Computed values

Within r²SCAN+U, Na₄Fe₅O₁₀ [P-1] is found to have an E_form of -1.71 eV/atom.
Within r2SCAN meta-GGA, LaIr3B2 [P6/mmm] is found to have an E_form of -0.71 eV/atom.
Lu3TaO4N2 [P1] was studied in HSE06 hybrid DFT, where its E_form equals -2.83 eV/atom.
Within r2SCAN meta-GGA, CsFeO₂ [Pnma] is found to have an E_form of -1.79 eV/atom.
BaFe₂O₃ [Imm2] was studied in r²SCAN+U, where its E_form equals -1.95 eV/atom.
NiCuAl₃ [P3m1] was studied in r2SCAN meta-GGA, where its E_form equals -0.46 eV/atom.
EuZnBi₂ [I4/mmm] was studied in r²SCAN+rVV10, where its E_form equals -0.56 eV/atom.
Within r²SCAN+rVV10, Rb₃Lu₃Te₂S₄ [R-3m] is found to have an E_form of -1.90 eV/atom.